When a surface Zr atom (bonded to 6 O, and to O of the adsorbate; 1.1 Å below the adsorbate-free surface's top heavy atom) beside reacted SOCl2 (split into ClOS (on O and Zr) and Cl (on Zr)) on clean m-ZrO2(-111) (surface coverage 0.75 nm⁻²) is calculated with PBEsol ΔSCF on r2SCAN+rVV10 geometries (remark: its lab check passed, but had no case like this; other products may be lower; less sure for a transition metal in a compound), the binding energy offset of the zirconium 3d5/2 photoemission peak from the substrate's own peak is 0.19 eV.
When an Al atom (bonded to 3 C, and to O of the surface) of intact adsorbed AlMe3 on α-quartz SiO2(10-10) with 7.6 vicinal silanols per nm² (coverage 0.76 per nm²) is calculated with PBEsol ΔSCF on r2SCAN+rVV10 geometries (remark: its lab check passed, but had no case like this; its calibration, in a metal, may not carry over), the binding energy E_b of the aluminum 2p3/2 level with respect to the vacuum level of the surface without adsorbates (calibrated to one measured line) is 77.90 eV.
We ran PW6B95-D3(BJ)//ωB97X-D3(BJ) on the gas-phase protolysis Cu(P(CH3)3)(acac) + HI → Cu(P(CH3)3)I + Hacac (Hacac: acetylacetone (enol), acac: acetylacetonate) (remark: the same calculation in ωB97M-V missed its lab check on transition metals' reaction enthalpies) and found that its heat of reaction ΔH at 298 K is -78.2 kJ/mol.
We ran LAK on r2SCAN geometries on an O atom (bonded to 2 In and 2 Zn at 2.08 to 2.12 Å) in non-crystalline In-Zn oxide of metal composition In:Zn = 1:1 (pristine, quenched model 5) (remark: such values missed their lab check; a learned potential made the glass) and found that its ¹⁷O quadrupole coupling C_Q (eQV_zz/h) is 2.38 MHz.
When a vanadium-on-Ta substitution in ferroelectric LiTaO3 in R3c is calculated with r²SCAN, the N_unpaired (q = +4) is 0.0, the N_unpaired (q = +3) is 1, the N_unpaired (q = +2) is 0.0, the N_unpaired (q = 0) is 0.0, the N_unpaired (q = -1) is 1 and the N_unpaired (q = -2) is 2.
When Zn on In's site next to interstitial H in bixbyite In2O3 in Ia-3 (on the In site with 6 O neighbours at a mean 2.19 Å, net spin 1 μB at charge +1 and 0 μB at charge 0, in a metastable form at charge +1) is calculated with DD-r2SCAN (remark: such values missed their lab check), the relaxation energy in charge state +1, from the equilibrium geometry of charge state 0 is 0.72 eV, the dimensionless Huang–Rhys coupling constant S for the defect relaxing in charge state +1 from its charge 0 geometry is 22, the accepting-mode phonon energy ħΩ for charge state +1, along the +1/0 configuration coordinate is 26 meV, the relaxation energy in charge state 0, from the equilibrium geometry of charge state +1 is 1.40 eV, the dimensionless Huang–Rhys coupling constant S for the defect relaxing in charge state 0 from its charge +1 geometry is 38 and the accepting-mode phonon energy ħΩ for charge state 0, along the +1/0 configuration coordinate is 34 meV.
We ran LAK on r2SCAN geometries on an O atom (bonded to 1 In and 3 Zn; 3.77 Å from the defect) at an O vacancy holding one H (charge +1; as H on metal; the missing O was bonded to 2 In and 2 Zn; nearest metals In at 1.9 Å, Zn at 2.0 Å, Zn at 2.2 Å, In at 3.0 Å and Ga at 3.0 Å) in amorphous indium gallium zinc oxide with an atomic ratio of In:Ga:Zn = 1:1:4 (remark: such values missed their lab check; a learned potential made the glass) and found that its ¹⁷O quadrupole coupling C_Q (eQV_zz/h) is 2.65 MHz.
When an ordered monolayer of the phosphonic acid C12H24F3O3P (R-PO(OH)2 → RPO3H* + ½ H2, R = 12,12,12-trifluorododecyl) on adsorbate-free Al(111) surface (molecular coverage 3.63 nm⁻², 1 per periodic cell) is calculated with rev-vdW-DF2 (remark: not checked against measurements), the bare-substrate work function is 4.30 eV.
When the breaking of the Si-N bond of the SiN_x model cluster Si(NH2)2(OH)-NH2 by the H3PO4/H3O⁺ pair in water (explicit solvation by 3 extra waters, 1 molar etchant in preassociated form, associative channel) is calculated with r2SCAN-D4/SMD//B3LYP-D4 (remark: this method missed its lab check; in ωB97M-V/SMD it lies below a neighboring minimum, so is no barrier from that side), the Gibbs free energy of the fourth transition state (H transfer) relative to the separated reactants at 25 °C is -136.6 kJ/mol.
When a bilayer of PtSSe (Se-Pt-S from the bottom) on GaS sliding from AbbA BcA to AbbA CaB stacking (sites lettered from the bottom, anions in capitals, strained to a common lattice) is calculated with rev-vdW-DF2 (remark: not checked against measurements), the unit-cell parameter is 3.614 Å, the change in the electrostatic potential step (top vacuum minus bottom vacuum) is 93.3 mV and the switchable 2D polarization (half the absolute change in out-of-plane dipole moment per unit area) is 0.413 pC/m.
We ran r2SCAN+rVV10 on a Si atom (bonded to F and 3 C) of intact adsorbed SiMe3F on hydroxylated monoclinic HfO2(-111), with 2.3 terminal OH and 2.3 bridging OH per nm² (coverage 0.76 per nm²) (remark: at best metastable, as a reacted form is lower) and found that its length of the Si–F bond is 1.67 Å, its shortest Si–C bond is 1.84 Å, its longest Si–C bond length is 1.86 Å and its height above the topmost non-hydrogen atom of the adsorbate-free surface is 1.9 Å.
When a B-on-Al substitution paired with a Sc-on-Al substitution in 2H-AlN (lowest-energy structure taken separately for each charge) is calculated with DD-r2SCAN (remark: not checked against measurements), the lowest principal elastic dipole moment at charge 0 (positive sign: defect expands the lattice) is -7.1 eV, the P_2 (q = 0), elastic dipole tensor eigenvalue with P_1 ≤ P_2 ≤ P_3 (positive for expansion) is -3.9 eV and the largest eigenvalue of the defect force-dipole tensor at charge 0 (positive when the defect expands the lattice) is -1.4 eV.
We ran r²SCAN on InSb:C (F-43m, N_C = 2.3×10²⁰ cm⁻³, 1.56% of Sb sites) (without spin-orbit coupling, r2SCAN+rVV10 cell size and shape kept as before doping, periodically spaced neutral dopants) (remark: the same calculation in HSE06 missed its lab check; the doped cell's gap is inverted) and found that its absorption-edge blueshift is 0.121 eV.
We ran r2SCAN with a full core hole on an O atom (neighbours Ga at 1.90 Å (which has 4 O), Zn at 1.97 Å (4 O), Zn at 2.02 Å (4 O), Zn at 2.09 Å (4 O); 1.88 Å from the defect) at an O vacancy (charge +2; the missing O was bonded to 1 Ga and 2 Zn; nearest metals Zn at 1.8 Å, Ga at 2.4 Å, Zn at 2.5 Å, Zn at 2.7 Å and Ga at 2.8 Å) in amorphous In-Ga-Zn oxide (In:Ga:Zn = 1:3:6) (remark: such values missed their lab check; a learned potential made the glass; includes a lasting rearrangement of the glass) and found that its change in oxygen K-edge X-ray absorption onset energy from that of the same atom without the defect is 0.26 eV and its O K-edge absorption centroid shift relative to the same atom without the defect is -0.23 eV.
We ran PBEsol ΔSCF on r2SCAN+rVV10 geometries on a W atom (bonded to 5 Cl, and to O of the surface) of intact adsorbed WCl5 on Mo(110) with half a monolayer of O adsorbed at three-fold hollows in a (2×1) pattern (surface coverage 0.89 nm⁻²) (remark: its lab check passed, but had no case like this; partly dissociated, with a bond stretched by over 18%; its calibration, in a metal, may not carry over; at best metastable, as a reacted form is lower; about the mean of a spin-split line; may include a change of magnetic state; less sure for a transition metal in a compound) and found that its binding energy of the W 4f7/2 photoemission line (zero at the Fermi level, calibrated using one measured line) is 32.48 eV.
When adsorbed CH3CH(CH3)OH → adsorbed CH3C(CH3)OH + adsorbed H on Ir(111) bearing 2.5 Me-amd ligands per nm² (1.61 nm² cell, Me-amd: N,N'-dimethylacetamidinate) is calculated with rev-vdW-DF2, the length of the breaking C-H bond in the transition state is 1.61 Å, the magnitude of the imaginary vibrational wavenumber at the saddle point, slab kept rigid is 808 cm^-1, the q_ads(TS), net Bader charge is -0.01 e and the ZPE correction to E_a,fwd is -0.16 eV.
We ran B2GP-PLYP-D3(BJ)//ωB97X-D3(BJ) on gaseous CrO2H(NMe2) (name: (dimethylamido)hydridodioxochromium) (remark: not checked against measurements; the double hybrid and the other functionals disagree; spin-contaminated) and found that its EA_ad is 0.78 eV and its vertical detachment energy of the anion is 3.71 eV.
We ran optB86b-vdW on r2SCAN geometries on a Li-on-Mo substitution in Mo3Al in Pm-3n (remark: not checked against measurements) and found that its defect formation energy of dissolved Li, chemical potentials fixed by bulk Li and bulk Mo is 1.75 eV.
We ran LAK ΔSCF on r2SCAN geometries on a Zr atom (bonded to 6 O at 2.08 to 2.25 Å and 1 N at 2.72 Å; 1.9 Å from the defect's centre; 2.7 Å into the amorphous ZrO2 from the electrode's outer plane) at an O vacancy (2.0 Å into the amorphous ZrO2 from the electrode's outer plane) in a stack of amorphous ZrO2 between TiN(001) electrodes with 5.2 more O per nm² (remark: atoms' shifts narrowly missed their lab check; one small model of the interface; includes a wider rearrangement of the stack; atoms move off their sites; the defect has rebonded away from its first site; a final state screened by an electron from the metal, up to 1 eV under the poorly screened one; the oxide's binding energies are probably too high) and found that its Zr 3d binding-energy shift from gaseous ZrF4 (Fermi-level reference for the solid, vacuum-level reference for the gas) is -8.86 eV.
When GaN in the flat-layer P6_3/mmc-type hexagonal structure (planarity imposed), 33.3% of cation sites occupied by Lu (pinned to the wurtzite polymorph's (0001) surface mesh, biaxial in-plane strain of -1%, cation disorder from a single Ga32Lu16N48 SQS) is calculated with r2SCAN+rVV10, the volume per cation site is 24.62 Å3, the axial ratio c/a is 1.548 and the mean biaxial stress (tension positive) is -20.2 GPa.
We ran HISS on a Si vacancy near the interface of nitrided SiO2 on the polar faces of 4H-SiC (3.2 Å into the 4H-SiC from interface 1, the Si face, (0001), of 4H-SiC against nitrided SiO2) (remark: one site in one model; one charge is only metastable; the same calculation in HSE06 missed its lab check) and found that its (-3/-4) charge transition level above the VBM of 4H-SiC is 3.72 eV.
We ran r²SCAN on an O atom (bonded to 1 Ga and 2 Zn; 3.06 Å from the defect) at an O vacancy (charge +2; the missing O was bonded to 1 Ga and 3 Zn; nearest metals Zn at 2.0 Å, Zn at 2.4 Å, Zn at 2.6 Å, Ga at 2.6 Å and Zn at 3.0 Å) in non-crystalline Ga-Zn oxide of metal composition Ga:Zn = 1:5 (remark: such values missed their lab check; a learned potential made the glass) and found that its ¹⁷O quadrupole coupling C_Q (eQV_zz/h) is 2.78 MHz and its η (EFG) is 0.62.
We ran DD-PBE0 on HSE06 geometries on an Ag-on-Si substitution in zinc-blende SiC (3C polytype, charge 0, spin 3/2, about Td symmetry, nucleus: Si with 4 C at 1.89 Å, 4.36 Å from the atom with the most spin, mean of 6 alike) and found that its net unpaired spin inside the atomic Voronoi polyhedron is 0.000 electrons.
When the clean NiAl(110) surface with an adsorbed Pt_4 cluster (no reaction with the surface) is calculated with RPBE (remark: the same calculation in r2SCAN+rVV10 missed its lab check; a larger cell may hold a lower, longer shape), the heaped or upright minus flat-lying energy difference is 1.12 eV.
When N migration by the interstitial mechanism in θ-Al2O3 in C2/m (path: the lowest for long-range travel along one line, charge -3) is calculated with GGA-PBEsol (remark: not checked against measurements), the migration barrier is 1.26 eV.
We ran HSE06 on r2SCAN+rVV10 geometries on polar orthorhombic HfO2 (space group 29) with a cation-site Ti fraction of 12.5% (in-plane lattice fixed to the polar phase's (111) plane at +2% biaxial strain, most stable orientation of this phase, one Hf28Ti4O64 special quasirandom structure) (remark: not checked against measurements) and found that its calculated band gap E_g (counting any defect levels) is 4.63 eV.
We ran r2SCAN with HSE06 band edges on a Pd interstitial in InAl3P4 in P-43m (ordered structure, atoms exchanged with the bulk elements) (remark: a lower state may be missing; not checked against measurements) and found that its defect formation energy E^f for a mid-gap Fermi level is 0.71 eV and its preferred defect charge q with the electron chemical potential at mid-gap is 0.00 e.
When rutile-type TiO2 with 4 substitutional V and 1 vacancy, both on the Ti sublattice, per 12 formula units (lowest-energy configuration found, relaxed to zero stress, space group P1, parent rutile axes with a ≤ b) is calculated with DFT-LDA (remark: the same calculation in PBEsol on the r2SCAN+rVV10 structure missed its lab check), the clamped-ion permittivity ε_∞,a is 7.46, the optical dielectric constant along the b axis is 7.41 and the c-axis electronic dielectric constant is 8.46.
We ran r²SCAN on a near-interface V_Ga at HfO2/GaN(0001) (4.2 Å into GaN from interface 2, N-polarity (000-1) face of GaN touching HfO2, 4 bonds to N) (remark: one site in one model; a metastable level in HSE06; the same calculation in HSE06 missed its lab check) and found that its 0/-1 CTL relative to the GaN VBM is 0.89 eV.
When a C atom (bonded to H, C and N; one of 2 alike) of intact adsorbed imidazole on Cl/Si(100)-(2×1) (1 ML, one Cl per dimer atom) (surface coverage 0.85 nm⁻²) is calculated with PBEsol ΔSCF on r2SCAN+rVV10 geometries (remark: not checked against measurements; a bond of the surface opens; less sure, as electrons probably drifted into a level that the hole pulls down), the core-level C 1s binding-energy shift (relative to C bonded to H, C and N in gaseous imidazole, a mean over 2 such atoms) is 0.58 eV.
We ran DD-RSH-CAM on an Ag-on-Be substitution in wurtzite BeO (remark: a further charge may be stable; this method missed its lab check) and found that its q_min (lowest stable charge state) is -3 e.
When an extra Rh atom in amorphous Ge2As3Se5 (charge +2, Fermi level at mid-gap, mean over cells' lowest sites) is calculated with r2SCAN+rVV10 on r2SCAN geometries (remark: not checked against measurements; a learned potential made the glass; the guest binds to a flaw of the glass in some cells; charge or spin leaves the guest in some cells; an electronic state is unsure; the glass settled further in some cells), the solution energy relative to bulk Rh is 0.73 eV and the solution energy relative to a free Rh atom is -5.06 eV.